DFT results

According to HSE06 ΔSCF on r2SCAN+rVV10 geometries, a surface Y atom (bonded to 6 O, and to Cl of the adsorbate; 1.4 Å below the adsorbate-free surface's top heavy atom) beside the adsorbed product of the step O-H* + TiCl4 → O-TiCl3* + HCl on hydroxylated (111) surface of bixbyite-type Y2O3 with a bridging OH coverage of 3.1 nm⁻² (coverage 0.52 per nm²) (remark: its lab check passed, but had no case like this; the product may have lower forms; less sure for a transition metal in a compound) has a core-level Y 3d5/2 binding-energy shift (relative to the substrate's own line) of 0.67 eV.

At the HSE06 ΔSCF on r2SCAN+rVV10 geometries level, a Y atom (in C10H10O3Y; bonded to 8 C, and to 2 O of the surface) of the adsorbed product of the step O-Y(C5H5)2* + O3 → O-Y(C5H5)(C5H5O3)* (earlier: YCp3 binds at O-H and loses Cp as CpH) on α-cristobalite SiO2(101) with 4.9 Q³ silanols/nm² (coverage 0.61 per nm²) (remark: not checked against measurements; the product may have lower forms; less sure for a transition metal in a compound) shows a core-level Y 3d5/2 binding-energy shift (relative to Y bonded to 15 C in gaseous YCp3) of -0.09 eV.